DFT results

KBa3SnSb in R3m was studied in DFT-HSE06, where its calculated smallest direct gap equals 0.84 eV.

InRhHf in F-43m, No. 216 was studied in DFT-r2SCAN, where its formation energy per atom equals -0.50 eV/atom.

Within DFT-r2SCAN, RhY4C2O in P63/mmc, No. 194 is found to have a calculated density of 6.07 g/cm3, an energy relative to competing phases of 131 meV per atom, a cohesive energy of 6.18 eV/atom and a total DOS at the Fermi energy of 0.14 per eV per atom.

TaLaSrO5 in C2, No. 5 was studied in r2SCAN+rVV10, where its calculated density equals 7.45 g/cm3, its energy relative to competing phases equals 23 meV per atom and its cohesive energy equals 7.09 eV/atom.

Within r2SCAN+rVV10, NaKB2S4 in C2, No. 5 is found to have a calculated density of 2.17 g/cm3, an energy relative to competing phases of 82 meV per atom and a cohesive energy of 4.25 eV/atom.

Within r2SCAN+U, Mn3WO6 in R3 is found to have a net magnetization of 0.50 μ_B/atom.

Within r2SCAN+rVV10, AgLi3Te2 in Pn-3m, No. 224 is found to have a formation energy per atom of -0.89 eV/atom.

Sr2BaS4 in Immm, No. 71 was studied in DFT-HSE06, where its calculated electronic band gap equals 3.02 eV.

Within DFT-r2SCAN, Yb2LiF5 in I41/a, No. 88 is found to have a calculated density of 7.81 g/cm3, an energy relative to competing phases of 168 meV per atom and a cohesive energy of 4.88 eV/atom.

LuMnRu2 in Fm-3m was studied in DFT-r2SCAN, where its formation energy per atom equals -0.17 eV/atom.

Within r2SCAN+rVV10, Pb2GeS4 in P21/c is found to have a formation energy per atom of -0.57 eV/atom.

HfThBa2O6 in C2/m, No. 12 was studied in DFT-HSE06, where its formation energy per atom equals -3.43 eV/atom.